formula & system & functional & remark & length of the shortest carbon–carbon bond [Å] & maximum bond distance r_max(C–C) [Å] & C–Si bond length to the adsorbate [Å] \\
\hline
hydrogen-free diamond(100) (2×1) symmetric-dimer surface & surface C atom (bonded to 3 C, and to Si of the adsorbate; 0.2 Å above the adsorbate-free surface's top heavy atom) beside reacted SiMe3Cl (split into C2H6ClSi (on C) and CH3 (on C)), coverage 0.99 per nm² & r2SCAN+rVV10 & other products may be lower & 1.55 & 1.66 & 1.96 \\